DFT results

* NpCuGe (P63/mmc): r2SCAN meta-GGA volume 20.0 Å³/atom
* Sc2SeS2 (Fddd): G0W0 from r²SCAN, before the exciton calculated band gap by G0W0, before the exciton 2.06 eV
* TiTaC2 (R-3m), (10-14) surface: r2SCAN meta-GGA adsorption energy of whole H2O in r2SCAN -0.59 eV
* SrGa2As2 (P2/m): HSE06 hybrid DFT calculated least direct gap 0.83 eV, density 5.11 g/cm³, energy above competing phases -19 meV/atom; vs experimental value: density = 5.175 g/cm³ (monoclinic, 200 K, X-ray density)
* Ag2ZnGeSeS3 (Cm): r²SCAN+rVV10 shear modulus 19 GPa, Young's modulus 51 GPa
* Cu2Al2Se3S (C2): r²SCAN+rVV10 energy of formation -0.79 eV/atom
* PdAu8Sc7S16 (C2/m): r²SCANh energy of formation -1.27 eV/atom
* Rb6PdGe2 (R-3m): DFT (PBEsol) energy of formation 0.03 eV/atom
* Y3MnCo8 (R-3m), (01-12) surface, slab: large: r2SCAN meta-GGA adsorption energy of N by r2SCAN -2.00 eV
* As3Se2 (R-3m): rev-vdW-DF2 net moment 0.00 μB/atom
* Li6V2O7 (C2/c), (010) surface plane: r2SCAN meta-GGA (remark: on (010), next to O and V) energy of H2's fragments side by side in r2SCAN -1.64 eV
* CuSe3Br (Pmna): HSE06 with spin-orbit coupling where it matters, averaged at 300 K, over all directions mean hole mass in HSE06 1.13 mₑ
* Bi2WO6 (C2/m): HSE06 hybrid DFT calculated least direct gap 3.40 eV, calculated band gap with spin-orbit coupling 3.04 eV
* Cu2ZnSiTe2S2 (C2), S vacancy defect (Vac_S): r²SCAN, against HSE06's band edges defect's acceptor level, above the valence-band top 1.09 eV, defect's deepest level, from the nearer band edge 0.69 eV
* SrPbCdO4 (P2/m): HSE06 hybrid DFT calculated least direct gap 2.36 eV, calculated band gap with spin-orbit coupling 2.14 eV, density 7.76 g/cm³, energy above competing phases 18 meV/atom
* CuMg5O6 (C2/m), (131) surface: r2SCAN meta-GGA surface energy 1.04 J/m2